Computed values

We ran PBEsol on Sr4PbTe5 [I4/m, #87] and found that its Debye temperature from elastic constants is 197.2 K.
When AgCd2AlSe4 [I-42m] is calculated with N12, the Debye temperature from elastic constants is 206.1 K.
We ran PBEsol on ScAlWO6 [P-31c, #163] and found that its Debye temperature from elastic constants is 586.9 K.
We ran PBEsol on BaSrHgAs2 [Cmc21] and found that its Debye temperature from elastic constants is 208.2 K.
We ran MACE-MPA-0 (machine-learned potential) on ordered In0.75Ga0.25P0.75Sb0.25 [Pmm2, #25] and found that its Debye temperature from elastic constants is 249.4 K.
When ordered InSn0.5Ge0.5Te2 [P2/m, #10] is calculated with r²SCAN, the Debye temperature from elastic constants is 179.1 K.
We ran PBEsol on SrCd2PbTeSe3 [Pm, #6] and found that its Debye temperature from elastic constants is 160.5 K.
When Mo2IrRh [P4/mmm] is calculated with PBEsol, the Debye temperature from elastic constants is 486.4 K.
We ran PBEsol on lithium indium disulfide [Pmn21, #31] and found that its Debye temperature from elastic constants is 242.3 K.
We ran PET-OMAD-S (machine-learned potential) on Pd3Pt5 [Amm2, #38] and found that its Debye temperature from elastic constants is 224.6 K.
We ran SevenNet-0 (machine-learned potential) on yttrium monoaluminate [Imma, #74] and found that its Debye temperature from elastic constants is 619.2 K.
We ran PBEsol on CaMg5As4 [P-3m1, #164] and found that its Debye temperature from elastic constants is 351.8 K.